Simulation summary

Task: estimate the DFT-HSE06 result for an N atom (bonded to 1 H at 1.02 Å and 2 Si at 1.71 to 1.76 Å; 2.9 Å from the defect's centre; 5.6 Å into the amorphous Si3N4 from the other interface) at an N vacancy (charge +1; 3.6 Å into the amorphous Si3N4 from the interface) in a stack of Si<sub>3</sub>N<sub>4</sub> on (111) silicon (remark: one small model of the interface; atoms move off their sites).
Answer: intrinsic-atomic-orbital (IAO) charge of N (ground state) -1.00 e

Q: What does DFT-HSE06 give for interstitial Cl in amorphous InGaZnO4 (at a site where it rests at charge -1 as a chloride ion, with Cl bonded to Zn at 2.42 Å, Zn at 2.45 Å, Fermi level at the conduction band minimum, against ½Cl2) (remark: a learned potential made the glass; not checked against measurements; one site in one model; includes a lasting rearrangement of the glass)?
A: The formation energy (charge -1) is -0.87 eV.